Simulation summary

With LC-ωPBE-D3(BJ)/SMD//B3LYP-D4, we obtain for the aqueous cleavage of the Si-H bond of Si-H at a corner of a ten-atom cage cut from silicon and capped with H, as on a (111) face (a cluster model of silicon) by F⁻ (with 3 extra explicit water molecules and 1 M etchant, via an associative route) (remark: this method missed its lab check) a G(reactant complex) − G(separated reactants) at 25 °C of 32.1 kJ mol⁻¹, a free energy of the Si–F bond-forming transition state TS1 relative to the isolated reactants at 25 °C of 70.5 kJ mol⁻¹, a Gibbs free energy of the first intermediate (adduct) relative to the separated reactants at 25 °C of 65.8 kJ mol⁻¹, a free energy of the second transition state (Si–H bond breaking) relative to the isolated reactants at 25 °C of 145.4 kJ mol⁻¹, a G(INT2) − G(separated reactants) at 25 °C (bond broken, new group on the center) of 144.2 kJ mol⁻¹ and a ΔG(TS3, 2 H transfers) vs. separated reactants at 25 °C of 147.8 kJ mol⁻¹.